[r²SCAN] 3C-SiC (F-43m), Pt interstitial migration, +2 charge state: migration barrier (in all three dimensions) = 2.33 eV